Simulation summary

Y2InCu3O6 [C2/m, monoclinic], P = 12 GPa
functional: DFT (PBEsol)
calculated band gap: 2.16 eV

W2NbVTe8 [Imm2]
functional: r2SCAN+rVV10
calculated band gap: 0.00 eV

Mg5S4Te [I-4m2, tetragonal]
functional: HSE06 hybrid DFT
calculated band gap: 2.52 eV

Au5In [P-6m2, hexagonal]
functional: HSE06 hybrid DFT
calculated band gap: 0.00 eV

Tl2CdZnF6 [P4/mmm, tetragonal], P = 8 GPa
functional: B3PW91
remark: doubtful: the step to a band edge, which was taken from another method's bands, may not hold here
calculated band gap: 5.15 eV

SrLiSF [P4/nmm, tetragonal]
functional: HSE06 hybrid DFT
calculated band gap: 4.70 eV

La2AgIn3 [P3m1], at 6 GPa
functional: AM05
calculated band gap: 0.00 eV

Al5P4As [I-4m2], at 2 GPa
functional: HSE06 hybrid DFT
calculated band gap: 2.16 eV

Au4Cu2Ga [I4/mmm]
functional: DFT-LDA
calculated band gap: 0.00 eV

FrRbS4 [C2/m, monoclinic]
functional: HSE06 hybrid DFT
calculated band gap: 0.00 eV

Y2Sc [Cmcm, orthorhombic]
functional: DFT-LDA
calculated band gap: 0.00 eV

GaAlPSb [P2221, orthorhombic]
functional: DD-r2SCANH
calculated band gap: 1.17 eV

BaCa2Mg6Sb6 [P-31m, trigonal]
functional: HSE06 hybrid DFT
calculated band gap: 1.44 eV

Sc2GaAlN4 [P2/m, monoclinic]
functional: HSE06 hybrid DFT
calculated band gap: 2.27 eV

Nb2Pt [I4/mcm], at 9 GPa
functional: TASK
calculated band gap: 0.00 eV
observed: Nb2Pt (P42/mnm) at ambient pressure: band gap = 0 eV (a metal, no gap)

CuHg2InSe4 [I-4, tetragonal]
functional: HISS
calculated band gap: 0.73 eV

In3Ga3S3Te2Se [P31m, trigonal]
functional: HSE06+D3(BJ)
calculated band gap: 1.03 eV

In2ZrCl6 [P-3m1, trigonal]
functional: DFT (PBEsol)
calculated band gap: 2.38 eV

Zr2AlC [R-3m, rhombohedral], lattice parameters set to Zr2GaC values
functional: vdW-DF3-opt1
calculated band gap: 0.00 eV

Ta5Cr [P-3m1, trigonal]
functional: HSE06 hybrid DFT
calculated band gap: 0.00 eV

L10 IrMn, shear strain of +3.6% between the [110] and [001] directions
functional: rSCAN
calculated band gap: 0.00 eV

Sn7Ge3Pb2 [P3m1, trigonal]
functional: r2SCAN meta-GGA
calculated band gap: 0.00 eV

ScRhNiZn [F-43m, cubic]
functional: HSEsol
calculated band gap: 0.00 eV

BeZnSe2 [P3m1, trigonal], ε = -4.5% along [0001], all other strain components zero
functional: OFR2
calculated band gap: 2.79 eV